Simulation summary

With PBEsol on r2SCAN geometries, we obtain for sodium at an interstitial site (Na(i)) in TiAlN2 (space group I41/amd, no. 141) (atomically ordered alloy) (remark: not checked against measurements; a lower, disordered structure isn't counted; it pushes an atom of Al off its site) a dissolution energy of Na, referenced to bulk Na of 9.41 eV.

Calculations on an extra Cd atom in amorphous SiO2 (charge +2, Fermi level at mid-gap, mean over cells' lowest sites) with r²SCAN (remark: not checked against measurements; a learned potential made the glass) yield an E_sol (ref. bulk Cd) of 3.01 eV and a dissolution energy with respect to a free Cd atom of 1.94 eV.

With RPBE on r2SCAN geometries, we obtain for interstitial Mg in amorphous Ti42Si8N50 (initially placed in the largest voids and relaxed, averaged over sites) (remark: not checked against measurements; a learned potential made the glass) an E_sol (ref. bulk Mg) of -0.27 eV.

Calculations on interstitial Ca in amorphous AlN (defect charge 0, energetically preferred site of each cell, arithmetic mean over cells) with HSE06 on r2SCAN geometries (remark: not checked against measurements; a learned potential made the glass) yield a dissolution energy with respect to a free Ca atom of -1.36 eV.

With r²SCAN, we obtain for In on Ti's site in TiAl3 (space group I4/mmm) (remark: not checked against measurements) a solution energy of In relative to bulk In and bulk Ti of 3.21 eV.

With PBEsol on r2SCAN geometries, we obtain for iron replacing titanium (Fe(Ti)) in TiN (space group Fm-3m, no. 225) (chemical potentials bounded by the elemental phases or spontaneous vacancy formation, competing compounds not considered) (remark: not checked against measurements) an E_sol(Fe), Ti-rich, μ_Fe = E_bulk(Fe) of 2.95 eV and an E_sol(Fe), N-rich, μ_Fe = E_bulk(Fe) of 0.41 eV.

Calculations on ruthenium replacing vanadium (Ru(V)) in V2N (space group P-31m, no. 162) with r²SCAN (remark: not checked against measurements) yield a solution energy of Ru relative to bulk Ru and bulk V of 2.11 eV.

With r²SCAN, we obtain for an extra Mo atom in amorphous W4N (relaxed from the largest voids, mean over sites) (remark: not checked against measurements; a learned potential made the glass) an E_sol (ref. bulk Mo) of 0.91 eV.

With PBEsol on r2SCAN geometries, we obtain for an extra Ge atom in amorphous Ta36Si14N50 (relaxed from the largest voids, mean over sites) (remark: not checked against measurements; a learned potential made the glass; the glass settled further at some sites) an E_sol (ref. bulk Ge) of 0.70 eV.

With r²SCAN, we obtain for interstitial Mo in amorphous TiO2 (charge state +5, E_F at midgap, averaged over the lowest-energy site of each cell) (remark: not checked against measurements; a learned potential made the glass) an E_sol (ref. bulk Mo) of -4.59 eV and a dissolution energy with respect to a free Mo atom of -10.21 eV.

Calculations on one Kr atom in amorphous BN with sp² bonding (site of lowest insertion energy in one supercell, nearest atom of the unperturbed glass 2.76 Å from its center, tightest contact Kr–N 3.01 Å) with rev-vdW-DF2 on r2SCAN+rVV10 geometries (remark: not checked against measurements; the glass is a bond-switching model) yield an E_sol (vs. free gas, < 0 if bound) of 0.32 eV.

With r2SCAN+rVV10 on rescaled r2SCAN geometries, we obtain for sulfur at an interstitial site (S(i)) in Al3Sc (space group Pm-3m, no. 221) (minimum-energy S site, 5 Al in the coordination shell, Al dislodged from host lattice sites, S2 as source gas) (remark: not checked against measurements) a solution energy E_sol excluding zero-point energy of 1.32 eV and a ZPE-corrected solution energy (ZPE from r2SCAN) of 1.33 eV.